r2SCAN+rVV10 predicts that an orthorhombic (Pca2_1) Hf$_{0.5}$Zr$_{0.5}$O$_{2}$(001) ferroelectric capacitor with Hf-terminated HfN(111) electrodes at zero bias (8 cation planes thick, ordered alloy, rock-salt HfN strained to fit the film, abrupt single-domain model, polarization counted from cubic fluorite, planes counted from the interface that the polarization points away from) (remark: not checked against measurements; the electrode is strained by up to 5.3%; the film became distorted at an interface) has an average cation Bader charge in cation layer 1 of 2.26 e, an average cation Bader charge in cation layer 2 of 2.67 e, an average cation Bader charge in cation layer 3 of 2.67 e, an average cation Bader charge in cation layer 4 of 2.67 e, an average cation Bader charge in cation layer 5 of 2.67 e and an average cation Bader charge in cation layer 6 of 2.63 e.
r2SCAN+rVV10 gives an orthorhombic (Pca2_1) Hf$_{0.5}$Zr$_{0.5}$O$_{2}$(001) ferroelectric capacitor with Mo(110) electrodes at zero bias (8 cation planes thick, ordered alloy, bcc Mo strained to fit the film, abrupt single-domain model, polarization counted from cubic fluorite, polarized from bottom to top, with one O vacancy in the outermost layer at the bottom interface, one per 79 Å², neutral cell, planes counted from the interface that the polarization points away from) (remark: not checked against measurements) an average cation Bader charge in cation layer 1 of 2.39 e, an average cation Bader charge in cation layer 2 of 2.67 e, an average cation Bader charge in cation layer 3 of 2.67 e, an average cation Bader charge in cation layer 4 of 2.67 e, an average cation Bader charge in cation layer 5 of 2.67 e and an average cation Bader charge in cation layer 6 of 2.67 e.
r2SCAN+rVV10 gives tetragonal (P4mm) PbTiO$_{3}$(001) sandwiched between short-circuited Pt(001) electrodes (9 cation planes thick, ending in TiO2, fcc Pt strained to fit the film, abrupt single-domain model, planes counted from the interface that the polarization points away from) (remark: not checked against measurements) an average cation Bader charge in cation layer 1 of 2.23 e, an average cation Bader charge in cation layer 2 of 1.44 e, an average cation Bader charge in cation layer 3 of 2.30 e, an average cation Bader charge in cation layer 4 of 1.43 e, an average cation Bader charge in cation layer 5 of 2.30 e and an average cation Bader charge in cation layer 6 of 1.43 e.
r2SCAN+rVV10 predicts that a metal–ferroelectric–metal stack (P4mm BaTiO$_{3}$ (001) film, IrAl (001) electrodes with Ir termination, short-circuited) (16 cation planes thick, ending in TiO2 below and BaO above, CsCl-type IrAl strained to fit the film, abrupt single-domain model, polarized away from the top interface, planes counted from the interface that the polarization points away from) (remark: not checked against measurements; the electrode is strained by up to 6.2%) has an average cation Bader charge in cation layer 1 of 1.48 e, an average cation Bader charge in cation layer 2 of 2.25 e, an average cation Bader charge in cation layer 3 of 1.56 e, an average cation Bader charge in cation layer 4 of 2.27 e, an average cation Bader charge in cation layer 5 of 1.56 e and an average cation Bader charge in cation layer 6 of 2.28 e.
r2SCAN+rVV10 predicts that a shorted capacitor of tetragonal (P4mm) BaTiO3 (001) between SrO-ended SrRuO3(001) electrodes (25 cation planes thick, ending in TiO2, cubic perovskite SrRuO3 strained to fit the film, abrupt single-domain model, planes counted from the interface that the polarization points away from) (remark: not checked against measurements) has an average cation Bader charge in cation layer 1 of 2.30 e, an average cation Bader charge in cation layer 2 of 1.56 e, an average cation Bader charge in cation layer 3 of 2.30 e, an average cation Bader charge in cation layer 4 of 1.56 e, an average cation Bader charge in cation layer 5 of 2.30 e and an average cation Bader charge in cation layer 6 of 1.56 e.
r2SCAN+rVV10 gives an orthorhombic (Pca2_1) ZrO$_{2}$(001) ferroelectric capacitor with Cu(111) electrodes at zero bias (8 cation planes thick, fcc Cu strained to fit the film, abrupt single-domain model, polarization counted from cubic fluorite, planes counted from the interface that the polarization points away from) (remark: not checked against measurements) an average cation Bader charge in cation layer 1 of 2.61 e, an average cation Bader charge in cation layer 2 of 2.68 e, an average cation Bader charge in cation layer 3 of 2.68 e, an average cation Bader charge in cation layer 4 of 2.69 e, an average cation Bader charge in cation layer 5 of 2.69 e and an average cation Bader charge in cation layer 6 of 2.69 e.
r2SCAN+rVV10 predicts that a CoAl/Hf$_{0.5}$Zr$_{0.5}$O$_{2}$/CoAl capacitor (polar Pca2_1 (001) film, (110) electrodes, short-circuited) (8 cation planes thick, ordered alloy, CsCl-type CoAl strained to fit the film, abrupt single-domain model, polarization counted from cubic fluorite, polarized from bottom to top, with one O moved from the film's outermost layer into the electrode at the bottom interface, one per 79 Å², neutral cell, planes counted from the interface that the polarization points away from) (remark: not checked against measurements; the electrode is strained by up to 6.9%) has an average cation Bader charge in cation layer 1 of 2.49 e, an average cation Bader charge in cation layer 2 of 2.67 e, an average cation Bader charge in cation layer 3 of 2.67 e, an average cation Bader charge in cation layer 4 of 2.67 e, an average cation Bader charge in cation layer 5 of 2.67 e and an average cation Bader charge in cation layer 6 of 2.67 e.
r2SCAN+rVV10 predicts that an orthorhombic (Pca2_1) Hf$_{0.5}$Zr$_{0.5}$O$_{2}$(111) ferroelectric capacitor with Ru(0001) electrodes at zero bias (6 cation planes thick, ordered alloy, hcp Ru strained to fit the film, abrupt single-domain model, polarization counted from cubic fluorite, with 1/2 O removed and 1/2 F added for each outermost cation at its top interface, polarized toward the top interface, planes counted from the interface that the polarization points away from) (remark: not checked against measurements) has an average cation Bader charge in cation layer 1 of 2.57 e, an average cation Bader charge in cation layer 2 of 2.67 e, an average cation Bader charge in cation layer 3 of 2.67 e, an average cation Bader charge in cation layer 4 of 2.67 e, an average cation Bader charge in cation layer 5 of 2.67 e and an average cation Bader charge in cation layer 6 of 2.45 e.
r2SCAN+rVV10 predicts that an orthorhombic (Pca2_1) HfO$_{2}$(001) ferroelectric capacitor with Al(111) electrodes at zero bias (8 cation planes thick, fcc Al strained to fit the film, abrupt single-domain model, polarization counted from cubic fluorite, planes counted from the interface that the polarization points away from) (remark: not checked against measurements; the electrode is strained by up to 7.3%) has an average cation Bader charge in cation layer 1 of 2.58 e, an average cation Bader charge in cation layer 2 of 2.66 e, an average cation Bader charge in cation layer 3 of 2.66 e, an average cation Bader charge in cation layer 4 of 2.66 e, an average cation Bader charge in cation layer 5 of 2.66 e and an average cation Bader charge in cation layer 6 of 2.66 e.
r2SCAN+rVV10 predicts that a shorted capacitor of wurtzite Al0.75Sc0.25N (0001) between Cr(111) electrodes (8 cation planes thick, ordered alloy with zigzag chains of the rarer cation, bcc Cr strained to fit the film, abrupt single-domain model, planes counted from the interface that the polarization points away from) (remark: not checked against measurements; the electrode is strained by up to 7.1%; an electrode reconstructed) has an average cation Bader charge in cation layer 1 of 2.24 e, an average cation Bader charge in cation layer 2 of 2.26 e, an average cation Bader charge in cation layer 3 of 2.26 e, an average cation Bader charge in cation layer 4 of 2.26 e, an average cation Bader charge in cation layer 5 of 2.26 e and an average cation Bader charge in cation layer 6 of 2.26 e.
r2SCAN+rVV10 gives a wurtzite Al$_{0.67}$Sc$_{0.33}$N(0001) film sandwiched between C-terminated TiC(111) electrodes under short-circuit conditions (8 cation planes thick, ordered alloy with zigzag chains of the rarer cation, rock-salt TiC strained to fit the film, single domain, planes counted from the interface that the polarization points away from) (remark: not checked against measurements; the electrode is strained by up to 7.1%; an electrode reconstructed; an interface reacted) an average cation Bader charge in cation layer 1 of 2.20 e, an average cation Bader charge in cation layer 2 of 2.24 e, an average cation Bader charge in cation layer 3 of 2.23 e, an average cation Bader charge in cation layer 4 of 2.23 e, an average cation Bader charge in cation layer 5 of 2.23 e and an average cation Bader charge in cation layer 6 of 2.23 e.
r2SCAN+rVV10 gives a short-circuited metal-ferroelectric-metal capacitor of P4mm KNbO$_{3}$(001) with SrO-terminated SrRuO$_{3}$(001) as the metal (17 cation planes thick, ending in NbO2, cubic perovskite SrRuO3 strained to fit the film, abrupt single-domain model, planes counted from the interface that the polarization points away from) (remark: not checked against measurements) an average cation Bader charge in cation layer 1 of 2.84 e, an average cation Bader charge in cation layer 2 of 0.83 e, an average cation Bader charge in cation layer 3 of 2.86 e, an average cation Bader charge in cation layer 4 of 0.83 e, an average cation Bader charge in cation layer 5 of 2.86 e and an average cation Bader charge in cation layer 6 of 0.83 e.
r2SCAN+rVV10 gives a wurtzite AlN(0001) film sandwiched between two Al(111) electrodes under short-circuit boundary conditions (8 cation planes thick, fcc Al strained to fit the film, abrupt single-domain model, polarized from bottom to top, with one N moved from the film's outermost layer into the electrode at the bottom interface, one per 58 Å², neutral cell, planes counted from the interface that the polarization points away from) (remark: not checked against measurements; an electrode reconstructed) an average cation Bader charge in cation layer 1 of 2.17 e, an average cation Bader charge in cation layer 2 of 2.40 e, an average cation Bader charge in cation layer 3 of 2.40 e, an average cation Bader charge in cation layer 4 of 2.40 e, an average cation Bader charge in cation layer 5 of 2.40 e and an average cation Bader charge in cation layer 6 of 2.40 e.
r2SCAN+rVV10 predicts that a wurtzite Al$_{0.67}$Sc$_{0.33}$N(0001) film sandwiched between two Mo(110) electrodes under short-circuit boundary conditions (8 cation planes thick, ordered alloy with zigzag chains of the rarer cation, bcc Mo strained to fit the film, abrupt single-domain model, planes counted from the interface that the polarization points away from) (remark: not checked against measurements) has an average cation Bader charge in cation layer 1 of 2.18 e, an average cation Bader charge in cation layer 2 of 2.23 e, an average cation Bader charge in cation layer 3 of 2.23 e, an average cation Bader charge in cation layer 4 of 2.22 e, an average cation Bader charge in cation layer 5 of 2.23 e and an average cation Bader charge in cation layer 6 of 2.23 e.
r2SCAN+rVV10 predicts that a shorted capacitor of polar (Pca21) HfO2 (001) between Mo(110) electrodes (6 cation planes thick, bcc Mo strained to fit the film, abrupt single-domain model, polarization counted from cubic fluorite, planes counted from the interface that the polarization points away from) (remark: not checked against measurements) has an average cation Bader charge in cation layer 1 of 2.45 e, an average cation Bader charge in cation layer 2 of 2.65 e, an average cation Bader charge in cation layer 3 of 2.66 e, an average cation Bader charge in cation layer 4 of 2.66 e, an average cation Bader charge in cation layer 5 of 2.65 e and an average cation Bader charge in cation layer 6 of 2.29 e.
r2SCAN+rVV10 predicts that an orthorhombic (Pca2_1) Hf$_{0.5}$Zr$_{0.5}$O$_{2}$(001) ferroelectric capacitor with Ti-terminated TiN(111) electrodes at zero bias (8 cation planes thick, ordered alloy, rock-salt TiN strained to fit the film, abrupt single-domain model, polarization counted from cubic fluorite, with 1/6 O added for each outermost cation at its top interface, polarized away from the top interface, planes counted from the interface that the polarization points away from) (remark: not checked against measurements; the film became distorted at an interface) has an average cation Bader charge in cation layer 1 of 2.28 e, an average cation Bader charge in cation layer 2 of 2.67 e, an average cation Bader charge in cation layer 3 of 2.67 e, an average cation Bader charge in cation layer 4 of 2.67 e, an average cation Bader charge in cation layer 5 of 2.67 e and an average cation Bader charge in cation layer 6 of 2.63 e.
r2SCAN+rVV10 predicts that a metal–ferroelectric–metal stack (P4mm PbTiO$_{3}$ (001) film, RhAl (001) electrodes with Rh termination, short-circuited) (abrupt interfaces, CsCl-type RhAl strained to match a single-domain, TiO$_{2}$-terminated film of 17 cation planes, numbered from the film face carrying negative bound charge) (remark: not checked against measurements; the electrode is strained by up to 7.8%) has an average cation Bader charge in cation layer 1 of 2.22 e, an average cation Bader charge in cation layer 2 of 1.44 e, an average cation Bader charge in cation layer 3 of 2.30 e, an average cation Bader charge in cation layer 4 of 1.43 e, an average cation Bader charge in cation layer 5 of 2.30 e and an average cation Bader charge in cation layer 6 of 1.43 e.
r2SCAN+rVV10 gives an orthorhombic (Pca2_1) Hf$_{0.5}$Zr$_{0.5}$O$_{2}$(001) ferroelectric capacitor with Pt(110) electrodes at zero bias (thickness: 8 cation planes, alloy: ordered, electrodes: fcc Pt strained to the film, model: abrupt single-domain, P reference: cubic fluorite, plane numbering: along P) (remark: not checked against measurements; the electrode is strained by up to 5.7%; an electrode reconstructed) an average cation Bader charge in cation layer 1 of 2.61 e, an average cation Bader charge in cation layer 2 of 2.67 e, an average cation Bader charge in cation layer 3 of 2.67 e, an average cation Bader charge in cation layer 4 of 2.67 e, an average cation Bader charge in cation layer 5 of 2.67 e and an average cation Bader charge in cation layer 6 of 2.67 e.
r2SCAN+rVV10 predicts that a wurtzite-phase AlN(0001) film with top and bottom NiSi$_{2}$(110) electrodes shorted together (8 cation planes thick, fluorite-type NiSi2 strained to fit the film, abrupt single-domain model, planes counted from the interface that the polarization points away from) (remark: not checked against measurements; an electrode reconstructed) has an average cation Bader charge in cation layer 1 of 2.39 e, an average cation Bader charge in cation layer 2 of 2.40 e, an average cation Bader charge in cation layer 3 of 2.40 e, an average cation Bader charge in cation layer 4 of 2.40 e, an average cation Bader charge in cation layer 5 of 2.40 e and an average cation Bader charge in cation layer 6 of 2.40 e.
r2SCAN+rVV10 predicts that a shorted capacitor of wurtzite Al0.67Sc0.33N (0001) on Pt(111) and under Ti-ended TiN(111) (8 cation planes thick, ordered alloy with zigzag chains of the rarer cation, fcc Pt and rock-salt TiN strained to fit the film, abrupt single-domain model, polarized toward the top interface, planes counted from the interface that the polarization points away from) (remark: not checked against measurements; the top electrode is strained by up to 5.6%) has an average cation Bader charge in cation layer 1 of 2.23 e, an average cation Bader charge in cation layer 2 of 2.23 e, an average cation Bader charge in cation layer 3 of 2.23 e, an average cation Bader charge in cation layer 4 of 2.23 e, an average cation Bader charge in cation layer 5 of 2.23 e and an average cation Bader charge in cation layer 6 of 2.23 e.
r2SCAN+rVV10 predicts that a shorted capacitor of wurtzite GaN (0001) between Pd(111) electrodes (8 cation planes thick, fcc Pd strained to fit the film, abrupt single-domain model, planes counted from the interface that the polarization points away from) (remark: not checked against measurements) has an average cation Bader charge in cation layer 1 of 1.61 e, an average cation Bader charge in cation layer 2 of 1.62 e, an average cation Bader charge in cation layer 3 of 1.62 e, an average cation Bader charge in cation layer 4 of 1.62 e, an average cation Bader charge in cation layer 5 of 1.62 e and an average cation Bader charge in cation layer 6 of 1.62 e.
r2SCAN+rVV10 predicts that a short-circuited metal-ferroelectric-metal capacitor of P4mm PbZr$_{0.5}$Ti$_{0.5}$O$_{3}$(001) with IrO$_{2}$-terminated SrIrO$_{3}$(001) as the metal (17 cation planes thick, ending in PbO, ordered alloy, cubic perovskite SrIrO3 strained to fit the film, abrupt single-domain model, planes counted from the interface that the polarization points away from) (remark: not checked against measurements) has an average cation Bader charge in cation layer 1 of 1.43 e, an average cation Bader charge in cation layer 2 of 2.46 e, an average cation Bader charge in cation layer 3 of 1.40 e, an average cation Bader charge in cation layer 4 of 2.46 e, an average cation Bader charge in cation layer 5 of 1.40 e and an average cation Bader charge in cation layer 6 of 2.46 e.
r2SCAN+rVV10 gives a shorted capacitor of tetragonal (P4mm) KNbO3 (001) between Ni-ended NiAl(001) electrodes (17 cation planes thick, ending in KO, CsCl-type NiAl strained to fit the film, abrupt single-domain model, planes counted from the interface that the polarization points away from) (remark: not checked against measurements) an average cation Bader charge in cation layer 1 of 0.78 e, an average cation Bader charge in cation layer 2 of 2.84 e, an average cation Bader charge in cation layer 3 of 0.83 e, an average cation Bader charge in cation layer 4 of 2.86 e, an average cation Bader charge in cation layer 5 of 0.83 e and an average cation Bader charge in cation layer 6 of 2.86 e.
r2SCAN+rVV10 predicts that a metal–ferroelectric–metal stack (P4mm KNbO$_{3}$ (001) film, CoAl (001) electrodes with Co termination, short-circuited) (abrupt interfaces, CsCl-type CoAl strained to match a single-domain, KO-terminated film of 17 cation planes, numbered from the film face carrying negative bound charge) (remark: not checked against measurements) has an average cation Bader charge in cation layer 1 of 0.78 e, an average cation Bader charge in cation layer 2 of 2.83 e, an average cation Bader charge in cation layer 3 of 0.83 e, an average cation Bader charge in cation layer 4 of 2.86 e, an average cation Bader charge in cation layer 5 of 0.83 e and an average cation Bader charge in cation layer 6 of 2.86 e.